Computed values

formula, symmetry, case, theory, remark, result, measured
CdGa₄Sb₄S, No. 160, -, "the study of doping limits (r2SCAN+rVV10, against HSE06's band edges)", -, n-type pinning energy below the CBM -0.033 eV; p-type dopability limit above the valence band edge -0.61 eV, -
Sn2GeSi, I-42d, -, r2SCAN+rVV10, -, calculated density 5.08 g/cm3; energy relative to competing phases 88 meV per atom; energy of cohesion 3.86 eV atom⁻¹, -
perovskite LaInO₃, -, -, G0W0@r2SCAN, -, computed G₀W₀ quasiparticle band gap 4.77 eV, -
BaCu₂SnS₄, No. 152, (112̄0) surface, r2SCAN+rVV10, may be polar, E_surf 0.69 J/m2, -
HgGaAlO₄, No. 74, -, r2SCAN meta-GGA, -, shear modulus μ 56 GPa; Young's modulus 153 GPa, -
Nb₂MnFe₃, No. 194, -, r2SCAN meta-GGA, -, ΔE for the lowest-energy site swap of two unlike atoms 0.16 eV, -
BeCdGe₂P₄, No. 121, -, HSE06 hybrid DFT, -, average volume per atom 19.7 A^3/atom, -
NbSb3O7, C2221, (010) surface, r2SCAN meta-GGA, perhaps lowered by a distortion, E_surf 0.10 J/m2, -
alpha-MgPd3, I4/mmm, (114) surface, r2SCAN meta-GGA, "on (114), with the saddle 0.71 eV below the gas", DFT-r2SCAN reaction barrier for H₂S dissociation starting from the free molecule and clean surface 0.00 eV, -
Na₂MnCr₂O₆, No. 63, -, r2SCAN+U, -, shear modulus μ 62 GPa; Young's modulus 156 GPa, -
Y2Pd5Zn5, Pmmm, (111) surface, r2SCAN meta-GGA, -, work function 4.11 eV, -
HgZn4S5, R3m, -, r2SCAN+rVV10, -, calculated density 5.05 g/cm3; energy relative to competing phases 30 meV per atom; energy of cohesion 3.08 eV atom⁻¹, -
Cu2Ga2Te3S, C2, -, "an optimally tuned hybrid (PBE-based, with a spin-orbit correction)", -, computed difference between the minimum direct gap and the fundamental gap with the optimally tuned hybrid functional 0.00 eV, -
Zr₆C₂N, No. 164, -, r2SCAN meta-GGA, -, computed band gap 0.00 eV, -
Ba₂GeTe₄, No. 11, -, r2SCAN+rVV10, -, E_f -1.24 eV atom⁻¹, -
Sc₃Se₂S, No. 71, neutral vacant S site (VS), r2SCAN meta-GGA, -, vacancy-induced Δμ_tot 0.00 μB, -
AgNO₃, No. 161, -, r2SCAN meta-GGA, -, E_f -0.29 eV atom⁻¹, AgNO3 (Pbca): formation enthalpy -124.39 kJ/mol (298.15 K)
B3 CaTe, -, -, HSE06 hybrid DFT, -, E_f -1.59 eV atom⁻¹, CaTe (Fm-3m): formation enthalpy -63 kcal/mol
SrYCuS3, Pnma, -, r2SCAN meta-GGA, -, E_f -1.96 eV atom⁻¹, -
Cu₂SiS₃, No. 36, "gap: HSE06, wavelength: 589, thickness: 500", "r2SCAN with independent particles and HSE06's gap, where absorption reaches 1 per μm", "by direct transitions alone, 0.51 eV above the indirect gap", photon energy at α = 1 × 10⁴ cm⁻¹ 3.00 eV, -
LiZr₃In₄, No. 123, -, r2SCAN+rVV10, -, elongation ratio of the Wulff shape 1; flatness of the minimum-surface-energy crystal shape 1.33; percentage area of the main crystallographic form in the equilibrium habit 32 %; area-averaged γ of the equilibrium crystal shape (ECS) 1.252 J/m2; formation energy of a 5-nanometer particle -0.216 eV atom⁻¹; ECS sphericity 0.91, -
Sc₃ZrN₃, No. 217, O interstitial (Oᵢ), r2SCAN meta-GGA, -, M_tot(host cell + one O atom) − M_tot(host cell) 0.00 μB, -
Na2PdSe2, Cmc21, -, r2SCAN meta-GGA, -, average volume per atom 22.5 A^3/atom, -
Na₃LuF₆, No. 146, -, r2SCAN0, -, computed E_g (direct) 9.86 eV; calculated density 4.26 g/cm3; energy relative to competing phases 40 meV per atom, -